First-principles data

Q: What does PBEsol on r2SCAN+rVV10 geometries give for a 180° domain wall on (10-10) in wurtzite-type AlN containing a N vacancy (inversion domain boundary of zigzag IDB* type, charge state +1, wall area per defect 93 Å²) (remark: not checked against measurements; uncorrected for its images' field, which can attract the wall)?
A: The binding energy to the wall (positive if they attract) is 0.201 eV and the size of its energy difference between the two domains is 0.000 eV.

Q: What does r2SCAN on r2SCAN+rVV10 geometries give for the Fe_Li defect at the (11-20) 180° domain wall in R3c LiNbO3 (Y-type domain wall, defect charge +2, position (0.25, 0.25, 0.25) referred to the paraelectric parent's rhombohedral cell, one defect per 82 Å² in the wall plane) (remark: not checked against measurements; uncorrected for its images' field, which can attract the wall)?
A: The binding energy to the wall (positive if they attract) is 0.039 eV and the size of its energy difference between the two domains is 0.000 eV.

Q: What does LDA on r2SCAN+rVV10 geometries give for a head-to-tail 90° (011) domain wall in Pca2_1 Hf0.5Zr0.5O2 containing the Y_Hf–V_O defect complex (a twin that exchanges b and c, by the operation (a,c,b), cations ordered in planes that alternate along a, charge +1, defect at (0, 0, 0) and (0.25, -0.25, -0.25) of the non-polar parent's cell, 3-fold O site, one defect per 75 Å² of wall) (remark: not checked against measurements; the periodic cell distorts the wall's potential step; the wall slides freely from some places; uncorrected for its images' field, which can attract the wall)?
A: The binding energy to the wall (positive if they attract) is 0.657 eV.

Task: estimate the LDA on r2SCAN+rVV10 geometries result for a vacancy of oxygen at the 180-degree domain wall on (010) in polar orthorhombic (Pca21) HfO2 (tetragonal mode preserved across the wall, polar layers in registry, charge state +2, defect at (0.25, 0.75, 0.25) in the nonpolar parent cell, 3-fold coordinated O site, one defect per 106 Å² of wall) (remark: not checked against measurements; a lower form on the path isn't counted; uncorrected for its images' field, which can attract the wall).
Answer: binding energy to the wall (positive if they attract) 0.380 eV